DFT results

crystal	case	theory	remark	infrared intensity per cell for polarization perpendicular to the surface [km/mol]
alpha-cristobalite SiO2 (101) surface carrying 4.9 × 10¹⁴ single silanols/cm²	band of the symmetric N-C stretch of CH3 bonded to N (3 modes per cell) at the reacting site after the step La-O-H* + Hf(NMe2)4 → La-O-Hf(NMe2)3* + HNMe2 (earlier: LaCp3 binds at O-H and loses Cp as CpH, then H2O replaces the grafted group's Cp with OH, releasing CpH (twice)), cell area 1.6 nm²	rev-vdW-DF2	not checked against measurements; other bonds also changed, which the equation doesn't show; the product may have lower forms	39